Calculated properties

Formula; Symmetry; System; Theory; Remark; γ_surf [J m-2]
NbMoN2; Pmmn; (001) surface; DFT-r2SCAN; -; 1.84
AlIn₁₅Sb₁₆(001); Cm; -; r2SCAN+rVV10; -; 0.49
TiHf₂N(101̄3); P6₃/mmc; -; DFT-r2SCAN; -; 2.01
Hf8C3N2; C2/m; (221) surface; DFT-r2SCAN; -; 1.95
RhRu₄FeTi₂B₂(301̄); P2/m; -; DFT-r2SCAN; -; 2.70
SnZnTi₆(101̄0); P6̄m2; -; DFT-r2SCAN; -; 1.71
Sn₂Zn₂Eu(100); P4/nmm; -; r2SCAN+rVV10; -; 0.82
MoTiB₂(111); Amm2; -; DFT-r2SCAN; -; 3.20
Te₅O₄F₂₂(105); I4₁/a; -; r2SCAN+rVV10; -; 0.11
ZrTa3C4; I4/mmm; (100) surface; DFT-r2SCAN; -; 1.69
CoNi; Pmma; (001) surface; DFT-r2SCAN; -; 2.39
CrBaO₄(001); I4₁/a; no spin; DFT-r2SCAN; -; 0.40
VBiSr₂O₆(110); Cmc2₁; -; DFT-r2SCAN; -; 0.68
Pd5PbSb; P4/mmm; (112) surface; DFT-r2SCAN; -; 0.97
CeSiO(101̄7); R3̄m; -; DFT-r2SCAN; -; 0.88
antiperovskite TlCa₃N(111); -; -; DFT-PBEsol; perhaps lowered by a distortion; 0.85
Sc₇BiY₈O₂₄(201); P1̄; -; DFT-r2SCAN; -; 1.19
ε-InSe(101̄3); -; -; r2SCAN+rVV10; -; 0.63
ScNi3Zn9; C2/m; (11-1) surface, no spin; DFT-r2SCAN; -; 1.46
HfRhGe; P-62m; (10-11) surface; DFT-r2SCAN; -; 2.00
Al₂GaAs₃(331̄); Cc; -; DFT-r2SCAN; -; 0.81
ThNi2; P6/mmm; (10-11) surface, no spin; DFT-r2SCAN; -; 1.30
VNiNa₂F₇(001); Imma; -; DFT-r2SCAN; -; 0.72
BiSb₇Te₁₂(001); C2/m; -; r2SCAN+rVV10; -; 0.16